Simulation summary

| compound | symmetry | case | functional | remark | result |
|---|---|---|---|---|---|
| HfMoWO8 | P3m1 | - | HSE06+D3 | - | calculated energy band gap 5.00 eV |
| ZrPtIn intermetallic | #189 | - | SOGGA | - | volume per atom 19.0 Å³ per atom |
| KAlC2O6 | #148 | - | DFT-PBEsol | - | orientationally averaged refractive index in the long-wavelength limit 1.614; ne − no -0.194 |
| scandium indium aluminum nitride Sc2InAl3N6 | #164 | - | DFT-PBEsol | - | bulk elastic modulus 227 GPa |
| LaYGaAl intermetallic | #216 | - | DFT-PBEsol | - | Debye temperature derived from elastic moduli 297.7 K |
| CdZn3S2Se2 | #160 | - | DFT (LDA) | - | calculated direct gap Eg,dir 0.638 eV |
| cesium rubidium bromide CsRbBr2 | #187 | m/n superlattice, m = 1, n = 1 | PET-MAD-S 1.6 (machine-learned potential) | - | volume per atom 44.9 Å³ per atom |
| strontium iron germanide SrFeGe | #129 | - | SevenNet-0 (machine-learned potential) | not the ground state; without LO-TO splitting | top zone-centre optical mode 265 cm^-1 |
| anti-Ruddlesden–Popper Ca4Bi2O | - | shear strain of +3% between the [100] and [001] directions | DSH | - | calculated direct gap Eg,dir 2.037 eV |
| niobium ruthenium silicide NbRuSi | #187 | biaxially strained by +1% in the (10-10) plane | DFT-HSE06 | - | volume per atom 14.7 Å³ per atom |
| ZrTiMo intermetallic | #156 | - | DFT (LDA) | - | electronic DOS in a window of about ±0.2 eV centered on the Fermi energy 1.021 states/eV per atom; Fermi velocity averaged over the Fermi surface 2.741 10⁵ m/s |
| KInS | Pnma | - | SCAN+rVV10 | - | calculated energy band gap 0.00 eV |